Simulation summary

Compound & Case & Method & Remark & Result \\
\hline
Nb adatom on the Al-terminated D0_22-Al$_{3}$Nb(110) surface & bulk-truncated surface, most stable termination & RPBE & not checked against measurements; its lowest form is Nb on Al's site plus Al adatom; uses lower magnetic states in which it wasn't relaxed & effective formation energy E$_{f}$,eff at T = 300 °C, referenced to the stoichiometric bulk 1.94 eV \\
amorphous In-Ga-Zn oxide (In:Ga:Zn = 3:1:2) & In atom (neighbours O at 2.07, 2.10, 2.11, 2.21 and 2.41 Å; nearest metal Zn at 3.01 Å; 2.28 Å from the defect) at an O vacancy (charge +1; the missing O was bonded to 4 In; nearest metals In at 1.9 Å, In at 2.2 Å, In at 2.3 Å, In at 2.4 Å and Ga at 3.4 Å) & HSE06 on r²SCAN geometries & a learned potential made the glass; it may ionize in a larger cell & N$_{s}$↑ − N$_{s}$↓ in the atom's PAW sphere 0.005 electrons; p component of the local spin magnetization in the PAW sphere 0.002 electrons; atomic d spin population ρ$_{d}$ within the PAW radius 0.003 electrons \\